Computed values

Formula, Symmetry, Theory, Result
intermetallic MgSc3Pd2, P4/mmm, PBEsol+DMFT, long-time d-shell moment in the paramagnet (maximum over sites) 0.018 Bohr magnetons; maximum short-time (τ = 0) d-shell moment 0.745 Bohr magnetons; QP mass enhancement 1.004
Ni3P, Cmcm, r2SCAN meta-GGA, DOS near E_F (about ±0.2 eV) 0.411 states/eV per atom